Simulation summary

According to r2SCAN+rVV10, ordered Sn<sub>0.5</sub>Ge<sub>0.5</sub>Te (space group #166) has a mass of tellurium liberated in step 1 relative to initial sample mass of 28.6 %.

At the r2SCAN+rVV10 level, AgMg<sub>2</sub>AlSe<sub>4</sub> (space group #31) shows a bulk modulus of 55 GPa.

At the r2SCAN level, the (110) surface of LiCaFeN2 (space group C2/m) shows an E<sub>surf</sub> of 0.9 J/m².

According to r2SCAN, CaC<sub>2</sub>O<sub>2</sub>N<sub>2</sub> (space group #161) has a D<sub>calc</sub> of 2.68 g/cm3, an energy above the lowest-energy combination of other phases of 6 meV per atom and an atomisation energy per atom of 6.00 eV atom⁻¹.

At the r2SCAN level, Ba<sub>3</sub>Ni<sub>7</sub>B<sub>2</sub> (space group #166) shows a volume per atom of 16 A^3/atom.

At the r2SCAN level, Nb<sub>2</sub>CS MAX phase shows a volume per atom of 14 A^3/atom.

At the r2SCAN level, Ca<sub>3</sub>Co<sub>2</sub>O<sub>7</sub> (space group #36) shows a volume per atom of 11 A^3/atom.

According to diffusion Monte Carlo on cohesion (with LDA's fixed nodes), rock-salt LiBr has a diffusion Monte Carlo cohesive energy of 3.33 eV atom⁻¹. In the lab, it shows a cohesive energy of 614 kJ/mol (heats of formation).